Within DFT (r2SCAN), ZnAl3SnP5 (P1) is found to have a bulk modulus B0 of 83 GPa.